{"formula": "monoclinic LiGeVTe₃", "sg": "P2₁/m", "xc": "r2SCAN+rVV10", "E_form [eV/atom]": -0.52}
{"formula": "monoclinic InCs₅Cl₆", "sg": "C2/m", "xc": "r2SCAN with spin–orbit coupling", "band gap E_g including spin-orbit coupling (r2SCAN) [eV]": 4.29}
{"formula": "tetragonal RuCoLa₂Ge₂", "sg": "P4̄m2", "xc": "r²SCAN", "remark": "metallic, and in good metals electrons carry most of the heat", "K/G": 1.77, "compressional wave velocity [km/s]": 3.91, "S-wave velocity V_S [km/s]": 2.22, "average sound speed v_avg [km/s]": 2.47, "θ_D [K]": 265, "glass limit of κ_lat [W m⁻¹ K⁻¹]": 0.60}
{"formula": "tetragonal In₂CdGeAs₄", "sg": "I4̄2m", "xc": "r2SCAN+rVV10", "normalized first moment of the occupied Ge 4s projected density of states about the VBM [eV]": -9.45, "n(Ge 4p) per atom summed over filled states": 2.4, "n(As 4s) per atom summed over filled states": 1.6, "normalized first moment of the occupied As 4s projected density of states about the VBM [eV]": -10.79, "n(As 4p) per atom summed over filled states": 3.8, "normalized first moment of the occupied As 4p projected density of states about the VBM [eV]": -2.68}
{"formula": "KHfSe2F", "sg": "P21/m", "xc": "r2SCAN+rVV10 shifted to the HSE06 gap", "n(589 nm) nearly ⊥ bc": 2.12, "589 nm refractive index for polarization 4° off the c-axis": 2.47, "refractive index n along [010] at λ = 589 nm": 3.13}
{"formula": "rhombohedral CaTiMoP₃O₁₂", "sg": "R3c", "xc": "r2SCAN+U", "n(O 2p) per atom summed over filled states": 5.0, "normalized first moment of the occupied O 2p projected density of states about the VBM [eV]": -4.63}
{"formula": "hexagonal SnCaSr", "sg": "P6̄2m", "xc": "r2SCAN with spin–orbit coupling", "energy separation of the spin-split valence bands [meV]": 0.00, "spin splitting of the conduction band [meV]": 0.00}
{"formula": "monoclinic Zn₃NaCsO₄", "sg": "Cm", "xc": "r²SCAN", "n(Cs 5p) per atom summed over filled states": 5.9, "normalized first moment of the occupied Cs 5p projected density of states about the VBM [eV]": -7.65, "n(Zn 3d) per atom summed over filled states": 9.9, "normalized first moment of the occupied Zn 3d projected density of states about the VBM [eV]": -4.89, "n(O 2p) per atom summed over filled states": 5.4, "normalized first moment of the occupied O 2p projected density of states about the VBM [eV]": -2.19}
{"formula": "tetragonal Ga₃Pt₄Sr₂P", "sg": "P4̄m2", "xc": "r²SCAN", "bare plasma frequency ω_pl [eV]": 4.39, "v_F,rms [×10⁵ m/s]": 5.97, "ρ_0 × λ [×10⁻¹⁶ Ω m²]": 16.5, "minimum plasma energy ħω_p [eV]": 2.62, "largest principal plasma frequency [eV]": 5.04, "ρλ along the most favorable axis [×10⁻¹⁶ Ω m²]": 12.7}
{"formula": "orthorhombic Ti₄BC₂", "sg": "Cmcm", "xc": "r²SCAN", "electric field gradient V_zz at B [×10²¹ V/m²]": 0.27, "asymmetry parameter of the electric field gradient at B": 0.79, "unsigned quadrupole coupling constant (QCC) of B [MHz]": 0.263, "highest zero-field quadrupole resonance frequency of the B nuclei [MHz]": 0.144, "electric field gradient V_zz at C [×10²¹ V/m²]": -0.23, "asymmetry parameter of the electric field gradient at C": 0.79}
{"formula": "tetragonal InZn₂Ti₃", "sg": "P4/mmm", "xc": "r²SCAN", "bare plasma frequency ω_pl [eV]": 3.73, "v_F,rms [×10⁵ m/s]": 4.61, "ρ_0 × λ [×10⁻¹⁶ Ω m²]": 17.4, "minimum plasma energy ħω_p [eV]": 2.24, "largest principal plasma frequency [eV]": 4.29, "ρλ along the most favorable axis [×10⁻¹⁶ Ω m²]": 13.4}
{"formula": "orthorhombic AgGdBaSeS₂", "sg": "Cmcm", "xc": "r2SCAN+rVV10", "electron effective mass for density of states calculations [mₑ]": 1.0, "CB effective density of states at 300 K [per cm³]": 2.5e+19, "CB1–CB2 separation within the CBM spin channel [eV]": 0.21, "hole effective mass [mₑ]": 0.90, "m_dh* [mₑ]": 1.1, "valence band effective density of states N_v at 300 K [per cm³]": 2.8e+19}
{"formula": "rhombohedral Cu₈Mg₃Ca", "sg": "R3m", "xc": "r²SCAN", "minimum Cu–Cu interatomic distance [Å]": 2.47, "minimum Mg–Cu interatomic distance [Å]": 2.82, "minimum Ca–Cu interatomic distance [Å]": 2.93}
{"formula": "monoclinic Ag₅SF₅", "sg": "C2/m", "xc": "r²SCAN", "computed band-gap energy [eV]": 0.00}
{"formula": "monoclinic TiCuTlSe₃", "sg": "P2₁/m", "xc": "r²SCAN", "normalized first moment of the occupied Ti 3d projected density of states about the VBM [eV]": -2.80, "n(Se 4p) per atom summed over filled states": 4.6, "normalized first moment of the occupied Se 4p projected density of states about the VBM [eV]": -3.17}
{"formula": "Au3Cd", "sg": "I4/mmm", "xc": "r²SCAN", "resistivity–mean free path product along the worst axis [×10⁻¹⁶ Ω m²]": 15.5}